{"compound": "spinel Ni2GeO4", "system": "temperature: 300", "method": "Boltzmann equation in r2SCAN+U", "r2SCAN+U BTE mode-averaged phonon linewidth normalized by frequency at 300 K [%]": 0.93, "relative contribution of phonon coherences to the lattice thermal conductivity at 300 K (BTE, r2SCAN+U) [%]": 1.62}
{"compound": "Ni2Al2Ge2O9", "space_group": "P-3c1", "system": "temperature: 300", "method": "Boltzmann equation in r2SCAN+U", "r2SCAN+U BTE mode-averaged phonon linewidth normalized by frequency at 300 K [%]": 1.12, "relative contribution of phonon coherences to the lattice thermal conductivity at 300 K (BTE, r2SCAN+U) [%]": 4.19}
{"compound": "NiPtRh2O6", "space_group": "R3", "system": "temperature: 300", "method": "Boltzmann equation in r2SCAN+U", "r2SCAN+U BTE mode-averaged phonon linewidth normalized by frequency at 300 K [%]": 0.55, "relative contribution of phonon coherences to the lattice thermal conductivity at 300 K (BTE, r2SCAN+U) [%]": 0.31}
{"compound": "Co3Mn7O11", "space_group": "P21", "system": "temperature: 300", "method": "Boltzmann equation in r2SCAN+U", "r2SCAN+U BTE mode-averaged phonon linewidth normalized by frequency at 300 K [%]": 2.90, "relative contribution of phonon coherences to the lattice thermal conductivity at 300 K (BTE, r2SCAN+U) [%]": 25.89}
{"compound": "CuMoO2", "space_group": "R-3m", "system": "temperature: 300", "method": "Boltzmann equation in r2SCAN+U", "r2SCAN+U BTE mode-averaged phonon linewidth normalized by frequency at 300 K [%]": 0.73, "relative contribution of phonon coherences to the lattice thermal conductivity at 300 K (BTE, r2SCAN+U) [%]": 0.36}
{"compound": "NiSnO3", "space_group": "R3c", "system": "temperature: 300", "method": "Boltzmann equation in r2SCAN+U", "r2SCAN+U BTE mode-averaged phonon linewidth normalized by frequency at 300 K [%]": 1.19, "relative contribution of phonon coherences to the lattice thermal conductivity at 300 K (BTE, r2SCAN+U) [%]": 1.28}
{"compound": "CsTlCu2O2", "space_group": "P-4", "system": "temperature: 300", "method": "Boltzmann equation in r2SCAN+U", "r2SCAN+U BTE mode-averaged phonon linewidth normalized by frequency at 300 K [%]": 8.00}
{"compound": "MgMnAl2O6", "space_group": "R3", "system": "temperature: 300", "method": "Boltzmann equation in r2SCAN+U", "r2SCAN+U BTE mode-averaged phonon linewidth normalized by frequency at 300 K [%]": 0.78, "relative contribution of phonon coherences to the lattice thermal conductivity at 300 K (BTE, r2SCAN+U) [%]": 1.54}
{"compound": "FeAl3O6", "space_group": "R3", "system": "temperature: 300, grain: 20", "method": "Boltzmann equation in r2SCAN+U", "r2SCAN+U BTE mode-averaged phonon linewidth normalized by frequency at 300 K [%]": 1.02, "relative contribution of phonon coherences to the lattice thermal conductivity at 300 K (BTE, r2SCAN+U) [%]": 2.43}
{"compound": "NiTiSi2O7", "space_group": "P1", "system": "temperature: 300", "method": "Boltzmann equation in r2SCAN+U", "r2SCAN+U BTE mode-averaged phonon linewidth normalized by frequency at 300 K [%]": 1.90, "relative contribution of phonon coherences to the lattice thermal conductivity at 300 K (BTE, r2SCAN+U) [%]": 7.00}
{"compound": "FeV2O6", "space_group": "C2/c", "system": "temperature: 300", "method": "Boltzmann equation in r2SCAN+U", "r2SCAN+U BTE mode-averaged phonon linewidth normalized by frequency at 300 K [%]": 7.70, "relative contribution of phonon coherences to the lattice thermal conductivity at 300 K (BTE, r2SCAN+U) [%]": 50.03}
{"compound": "MgNiO2", "space_group": "I41/amd", "system": "temperature: 300", "method": "Boltzmann equation in r2SCAN+U", "r2SCAN+U BTE mode-averaged phonon linewidth normalized by frequency at 300 K [%]": 1.02, "relative contribution of phonon coherences to the lattice thermal conductivity at 300 K (BTE, r2SCAN+U) [%]": 1.29}
{"compound": "CuHg3O4", "space_group": "P-4", "system": "temperature: 300", "method": "Boltzmann equation in r2SCAN+U", "r2SCAN+U BTE mode-averaged phonon linewidth normalized by frequency at 300 K [%]": 2.80, "relative contribution of phonon coherences to the lattice thermal conductivity at 300 K (BTE, r2SCAN+U) [%]": 21.00}
{"compound": "Ni2Cr2Ti2O9", "space_group": "P-3c1", "system": "temperature: 300", "method": "Boltzmann equation in r2SCAN+U", "r2SCAN+U BTE mode-averaged phonon linewidth normalized by frequency at 300 K [%]": 1.78, "relative contribution of phonon coherences to the lattice thermal conductivity at 300 K (BTE, r2SCAN+U) [%]": 6.26}
{"compound": "ZnNi3O4", "space_group": "Pm-3m", "system": "temperature: 300, grain: 20", "method": "Boltzmann equation in r2SCAN+U", "r2SCAN+U BTE mode-averaged phonon linewidth normalized by frequency at 300 K [%]": 2.03, "relative contribution of phonon coherences to the lattice thermal conductivity at 300 K (BTE, r2SCAN+U) [%]": 1.57}
{"compound": "AlW(BO3)2", "space_group": "R-3", "system": "temperature: 300, grain: 20", "method": "Boltzmann equation in r2SCAN+U", "r2SCAN+U BTE mode-averaged phonon linewidth normalized by frequency at 300 K [%]": 0.56, "relative contribution of phonon coherences to the lattice thermal conductivity at 300 K (BTE, r2SCAN+U) [%]": 0.80}
{"compound": "ZrW3O8", "space_group": "Pm-3m", "system": "temperature: 300", "method": "Boltzmann equation in r2SCAN+U", "r2SCAN+U BTE mode-averaged phonon linewidth normalized by frequency at 300 K [%]": 1.49, "relative contribution of phonon coherences to the lattice thermal conductivity at 300 K (BTE, r2SCAN+U) [%]": 3.86}